Simulation summary

We ran r2SCAN meta-GGA on a Zn atom (bonded to 4 O; 3.69 Å from the defect) at interstitial H (charge +1; as a hydroxyl; nearest metals Zn at 2.3 Å, Ga at 2.4 Å, Ga at 2.8 Å, Zn at 3.0 Å and Zn at 3.1 Å) in amorphous Ga-Zn-O with Ga:Zn = 1:2 (remark: not checked against measurements; a learned potential made the glass; includes a lasting rearrangement of the glass; without the cell's charged background, about 0.2 eV higher per unit of positive charge; with the core hole its sign may differ) and found that its initial-state Zn 1s core-level shift (CLS) from the mean Zn binding energy in the defect-free film is -0.02 eV and its change in the atom's initial-state Zn 1s binding energy on introducing the defect is 0.01 eV.
When a Zn atom (bonded to 4 O; 2.74 Å from the defect) at an O vacancy (charge +2; the missing O was bonded to 1 Ga and 2 Zn; nearest metals Zn at 2.3 Å, Zn at 2.6 Å, Zn at 2.7 Å, Zn at 2.7 Å and Ga at 3.1 Å) in amorphous Ga-Zn oxide (Ga:Zn = 1:5) is calculated with r2SCAN meta-GGA (remark: not checked against measurements; a learned potential made the glass; includes a lasting rearrangement of the glass; without the cell's charged background, about 0.2 eV higher per unit of positive charge; with the core hole its sign may differ), the initial-state Zn 1s core-level shift (CLS) from the mean Zn binding energy in the defect-free film is -0.15 eV and the change in the atom's initial-state Zn 1s binding energy on introducing the defect is 0.51 eV.
We ran r2SCAN meta-GGA on a Zn atom (bonded to 4 O; 3.38 Å from the defect) at an O vacancy (charge 0; the missing O was bonded to 2 In and 1 Zn; nearest metals Zn at 1.6 Å, In at 1.9 Å, In at 2.3 Å, Zn at 2.7 Å and Zn at 3.1 Å) in amorphous In-Zn oxide (In:Zn = 1:3) (remark: not checked against measurements; a learned potential made the glass; it may ionize in a larger cell; with the core hole its sign may differ) and found that its initial-state Zn 1s core-level shift (CLS) from the mean Zn binding energy in the defect-free film is 0.19 eV and its change in the atom's initial-state Zn 1s binding energy on introducing the defect is 0.01 eV.
When a Zn atom (bonded to 4 O; 3.47 Å from the defect) at interstitial H (charge -1; as a hydroxyl; nearest metals Ga at 2.3 Å, Zn at 2.5 Å, Zn at 2.8 Å, Zn at 2.9 Å and Zn at 3.0 Å) in amorphous Ga-Zn-O with Ga:Zn = 1:1 is calculated with r2SCAN meta-GGA (remark: not checked against measurements; a learned potential made the glass; metals trap two of the electrons, and in HSE06 such forms are almost never as stable as charge +1; includes a lasting rearrangement of the glass; without the cell's charged background, about 0.2 eV higher per unit of positive charge; with the core hole its sign may differ), the initial-state Zn 1s core-level shift (CLS) from the mean Zn binding energy in the defect-free film is -0.02 eV and the change in the atom's initial-state Zn 1s binding energy on introducing the defect is 0.00 eV.
We ran r2SCAN meta-GGA on a Zn atom (bonded to 4 O; 3.94 Å from the defect) at an O vacancy holding one H (charge +1; as H on metal; the missing O was bonded to 3 In; nearest metals In at 2.1 Å, In at 2.2 Å, In at 2.9 Å, In at 3.5 Å and Zn at 3.6 Å) in amorphous In-Zn-O with In:Zn = 1:5 (remark: not checked against measurements; a learned potential made the glass; without the cell's charged background, about 0.2 eV higher per unit of positive charge; with the core hole its sign may differ) and found that its initial-state Zn 1s core-level shift (CLS) from the mean Zn binding energy in the defect-free film is -0.30 eV and its change in the atom's initial-state Zn 1s binding energy on introducing the defect is 0.02 eV.
When a Zn atom (bonded to 4 O; 2.46 Å from the defect) at interstitial H (charge -1; as a hydroxyl; nearest metals Zn at 2.5 Å, In at 2.7 Å, Ga at 2.9 Å, In at 3.0 Å and In at 3.0 Å) in InGaZnO4 (amorphous, quench rate = 270 K/ps) is calculated with r2SCAN meta-GGA (remark: not checked against measurements; a learned potential made the glass; it may ionize in a larger cell; metals trap two of the electrons, and in HSE06 such forms are almost never as stable as charge +1; without the cell's charged background, about 0.2 eV higher per unit of positive charge; with the core hole its sign may differ), the initial-state Zn 1s core-level shift (CLS) from the mean Zn binding energy in the defect-free film is 0.10 eV and the change in the atom's initial-state Zn 1s binding energy on introducing the defect is 0.06 eV.
When a Zn atom (bonded to 4 O; 3.60 Å from the defect) at an O vacancy holding one H (charge +1; as H on metal; the missing O was bonded to 3 In and 1 Zn; nearest metals Zn at 1.9 Å, In at 2.2 Å, In at 2.4 Å, In at 2.6 Å and In at 3.5 Å) in amorphous In-Ga-Zn oxide (In:Ga:Zn = 2:1:1) is calculated with r2SCAN meta-GGA (remark: not checked against measurements; a learned potential made the glass; without the cell's charged background, about 0.2 eV higher per unit of positive charge; with the core hole its sign may differ), the initial-state Zn 1s core-level shift (CLS) from the mean Zn binding energy in the defect-free film is 0.08 eV and the change in the atom's initial-state Zn 1s binding energy on introducing the defect is -0.09 eV.
When a Zn atom (bonded to 4 O; 2.97 Å from the defect) at interstitial H (charge -1; as a hydroxyl; nearest metals Ga at 2.4 Å, Zn at 2.6 Å, In at 2.9 Å, Zn at 3.0 Å and Zn at 3.0 Å) in amorphous In-Ga-Zn oxide (In:Ga:Zn = 1:3:2) is calculated with r2SCAN meta-GGA (remark: not checked against measurements; a learned potential made the glass; metals trap two of the electrons, and in HSE06 such forms are almost never as stable as charge +1; includes a lasting rearrangement of the glass; without the cell's charged background, about 0.2 eV higher per unit of positive charge; with the core hole its sign may differ), the initial-state Zn 1s core-level shift (CLS) from the mean Zn binding energy in the defect-free film is 0.32 eV and the change in the atom's initial-state Zn 1s binding energy on introducing the defect is 0.11 eV.
We ran r2SCAN meta-GGA on a Zn atom (bonded to 4 O; 2.43 Å from the defect) at an O vacancy (charge +2; the missing O was bonded to 1 In and 3 Zn; nearest metals Zn at 2.4 Å, Zn at 2.4 Å, Zn at 2.4 Å, In at 2.6 Å and Zn at 3.1 Å) in amorphous phase of In-Ga-Zn-O with 1:1:4 cation stoichiometry (remark: not checked against measurements; a learned potential made the glass; includes a lasting rearrangement of the glass; without the cell's charged background, about 0.2 eV higher per unit of positive charge; with the core hole its sign may differ) and found that its initial-state Zn 1s core-level shift (CLS) from the mean Zn binding energy in the defect-free film is 0.37 eV and its change in the atom's initial-state Zn 1s binding energy on introducing the defect is 0.07 eV.
When a Zn atom (bonded to 5 O; 3.40 Å from the defect) at an O vacancy (charge +2; the missing O was bonded to 2 In and 1 Ga; nearest metals In at 2.3 Å, In at 2.3 Å, Ga at 2.4 Å, Zn at 2.6 Å and Zn at 3.4 Å) in amorphous In-Ga-Zn oxide (In:Ga:Zn = 4:2:3) is calculated with r2SCAN meta-GGA (remark: not checked against measurements; a learned potential made the glass; without the cell's charged background, about 0.2 eV higher per unit of positive charge; with the core hole its sign may differ), the initial-state Zn 1s core-level shift (CLS) from the mean Zn binding energy in the defect-free film is 0.00 eV and the change in the atom's initial-state Zn 1s binding energy on introducing the defect is 0.08 eV.
We ran r2SCAN meta-GGA on a Zn atom (bonded to 4 O; 2.29 Å from the defect) at interstitial H (charge -1; as H on metal; nearest metals Zn at 1.7 Å, In at 1.9 Å, Zn at 2.3 Å, In at 2.7 Å and In at 3.3 Å) in amorphous phase of In-Ga-Zn-O with 3:1:1 cation stoichiometry (remark: not checked against measurements; a learned potential made the glass; usually not the lowest form at this charge; includes a lasting rearrangement of the glass; without the cell's charged background, about 0.2 eV higher per unit of positive charge; with the core hole its sign may differ) and found that its initial-state Zn 1s core-level shift (CLS) from the mean Zn binding energy in the defect-free film is 0.41 eV and its change in the atom's initial-state Zn 1s binding energy on introducing the defect is 0.02 eV.
When a Zn atom (neighbours O at 1.89, 1.90 and 1.90 Å; nearest metal Zn at 3.06 Å; 2.28 Å from the defect) at an O vacancy (charge +2; the missing O was bonded to 2 In and 2 Zn; nearest metals Zn at 2.3 Å, In at 2.6 Å, Zn at 2.8 Å, In at 2.8 Å and Ga at 3.1 Å) in amorphous In-Ga-Zn oxide (In:Ga:Zn = 5:1:3) is calculated with r2SCAN meta-GGA (remark: not checked against measurements; a learned potential made the glass; includes a lasting rearrangement of the glass; without the cell's charged background, about 0.2 eV higher per unit of positive charge; with the core hole its sign may differ), the initial-state Zn 1s core-level shift (CLS) from the mean Zn binding energy in the defect-free film is 1.43 eV and the change in the atom's initial-state Zn 1s binding energy on introducing the defect is 1.21 eV.
We ran r2SCAN meta-GGA on a Zn atom (bonded to 5 O; to 4 O without the defect; 2.40 Å from the defect) at interstitial H (charge +1; as a hydroxyl; nearest metals Zn at 2.4 Å, In at 2.5 Å, In at 2.7 Å, Ga at 3.0 Å and In at 3.0 Å) in amorphous In-Ga-Zn oxide (In:Ga:Zn = 3:1:2) (remark: not checked against measurements; a learned potential made the glass; without the cell's charged background, about 0.2 eV higher per unit of positive charge; with the core hole its sign may differ) and found that its initial-state Zn 1s core-level shift (CLS) from the mean Zn binding energy in the defect-free film is -0.20 eV and its change in the atom's initial-state Zn 1s binding energy on introducing the defect is 0.13 eV.
When a Zn atom (neighbours O at 1.92, 1.96 and 2.06 Å; H at 1.63 Å; nearest metal Zn at 2.91 Å; 1.63 Å from the defect) at interstitial H (charge -1; as H on metal; nearest metals Zn at 1.6 Å, Zn at 1.8 Å, Zn at 2.3 Å, Zn at 3.1 Å and In at 3.3 Å) in amorphous In-Zn-O with In:Zn = 1:2 is calculated with r2SCAN meta-GGA (remark: not checked against measurements; a learned potential made the glass; usually not the lowest form at this charge; includes a lasting rearrangement of the glass; without the cell's charged background, about 0.2 eV higher per unit of positive charge; with the core hole its sign may differ), the initial-state Zn 1s core-level shift (CLS) from the mean Zn binding energy in the defect-free film is 0.26 eV and the change in the atom's initial-state Zn 1s binding energy on introducing the defect is 0.13 eV.
When a Zn atom (bonded to 4 O; 2.64 Å from the defect) at an O vacancy (charge 0; the missing O was bonded to 2 In and 2 Zn; nearest metals In at 1.4 Å, Zn at 2.2 Å, Zn at 2.6 Å, Zn at 2.6 Å and In at 2.7 Å) in amorphous phase of In-Ga-Zn-O with 5:1:6 cation stoichiometry is calculated with r2SCAN meta-GGA (remark: not checked against measurements; a learned potential made the glass; with the core hole its sign may differ), the initial-state Zn 1s core-level shift (CLS) from the mean Zn binding energy in the defect-free film is 0.15 eV and the change in the atom's initial-state Zn 1s binding energy on introducing the defect is 0.26 eV.
When a Zn atom (neighbours O at 1.86, 1.90 and 1.96 Å; nearest metal Zn at 2.72 Å; 2.11 Å from the defect) at an O vacancy (charge +2; the missing O was bonded to 2 In and 2 Zn; nearest metals Zn at 2.1 Å, In at 2.1 Å, In at 2.5 Å, Zn at 2.7 Å and Zn at 3.3 Å) in amorphous phase of In-Ga-Zn-O with 1:1:2 cation stoichiometry is calculated with r2SCAN meta-GGA (remark: not checked against measurements; a learned potential made the glass; without the cell's charged background, about 0.2 eV higher per unit of positive charge; with the core hole its sign may differ), the initial-state Zn 1s core-level shift (CLS) from the mean Zn binding energy in the defect-free film is 1.13 eV and the change in the atom's initial-state Zn 1s binding energy on introducing the defect is 0.88 eV.
When a Zn atom (bonded to 4 O; 3.14 Å from the defect) at an O vacancy holding two H (charge 0; as two H on metals; the missing O was bonded to 1 In and 2 Ga; nearest metals Ga at 1.8 Å, In at 2.1 Å, Ga at 2.5 Å, Zn at 3.3 Å and Ga at 3.4 Å) in amorphous In-Ga-Zn oxide (In:Ga:Zn = 2:3:1) is calculated with r2SCAN meta-GGA (remark: not checked against measurements; a learned potential made the glass; with the core hole its sign may differ), the initial-state Zn 1s core-level shift (CLS) from the mean Zn binding energy in the defect-free film is 0.16 eV and the change in the atom's initial-state Zn 1s binding energy on introducing the defect is -0.12 eV.
When a Zn atom (bonded to 4 O; 2.68 Å from the defect) at interstitial H (charge +1; as a hydroxyl; nearest metals Ga at 2.3 Å, Ga at 2.3 Å, Zn at 2.7 Å, In at 2.8 Å and Zn at 3.0 Å) in amorphous phase of In-Ga-Zn-O with 2:1:2 cation stoichiometry is calculated with r2SCAN meta-GGA (remark: not checked against measurements; a learned potential made the glass; without the cell's charged background, about 0.2 eV higher per unit of positive charge; with the core hole its sign may differ), the initial-state Zn 1s core-level shift (CLS) from the mean Zn binding energy in the defect-free film is -0.03 eV and the change in the atom's initial-state Zn 1s binding energy on introducing the defect is -0.05 eV.
When a Zn atom (bonded to 4 O; 3.05 Å from the defect) at interstitial H (charge -1; as H on metal; nearest metals Ga at 1.6 Å, Ga at 2.4 Å, Zn at 2.5 Å, Zn at 3.0 Å and In at 3.5 Å) in amorphous phase of In-Ga-Zn-O with 2:2:1 cation stoichiometry is calculated with r2SCAN meta-GGA (remark: not checked against measurements; a learned potential made the glass; usually not the lowest form at this charge; includes a lasting rearrangement of the glass; without the cell's charged background, about 0.2 eV higher per unit of positive charge; with the core hole its sign may differ), the initial-state Zn 1s core-level shift (CLS) from the mean Zn binding energy in the defect-free film is -0.25 eV and the change in the atom's initial-state Zn 1s binding energy on introducing the defect is -0.05 eV.
We ran r2SCAN meta-GGA on a Zn atom (bonded to 4 O; 3.13 Å from the defect) at an O vacancy (charge +2; the missing O was bonded to 2 In and 1 Zn; nearest metals In at 2.1 Å, Zn at 2.2 Å, In at 2.3 Å, Zn at 2.9 Å and In at 2.9 Å) in amorphous In-Zn-O with In:Zn = 1:1 (remark: not checked against measurements; a learned potential made the glass; without the cell's charged background, about 0.2 eV higher per unit of positive charge; with the core hole its sign may differ) and found that its initial-state Zn 1s core-level shift (CLS) from the mean Zn binding energy in the defect-free film is 0.32 eV and its change in the atom's initial-state Zn 1s binding energy on introducing the defect is 0.14 eV.
When a Zn atom (bonded to 4 O; to 5 O without the defect; 3.94 Å from the defect) at interstitial H (charge -1; as H on metal; nearest metals Zn at 1.7 Å, In at 1.8 Å, In at 2.7 Å, Zn at 3.3 Å and In at 3.4 Å) in amorphous phase of In-Ga-Zn-O with 1:3:6 cation stoichiometry is calculated with r2SCAN meta-GGA (remark: not checked against measurements; a learned potential made the glass; usually not the lowest form at this charge; without the cell's charged background, about 0.2 eV higher per unit of positive charge; with the core hole its sign may differ), the initial-state Zn 1s core-level shift (CLS) from the mean Zn binding energy in the defect-free film is -0.54 eV and the change in the atom's initial-state Zn 1s binding energy on introducing the defect is -0.14 eV.
We ran r2SCAN meta-GGA on a Zn atom (bonded to 4 O; to 5 O without the defect; 2.89 Å from the defect) at an O vacancy (charge 0; the missing O was bonded to 2 In and 1 Zn; nearest metals In at 1.6 Å, In at 2.3 Å, Ga at 2.8 Å, Zn at 2.9 Å and Ga at 3.4 Å) in amorphous phase of In-Ga-Zn-O with 3:2:1 cation stoichiometry (remark: not checked against measurements; a learned potential made the glass; with the core hole its sign may differ) and found that its initial-state Zn 1s core-level shift (CLS) from the mean Zn binding energy in the defect-free film is 0.24 eV and its change in the atom's initial-state Zn 1s binding energy on introducing the defect is 0.87 eV.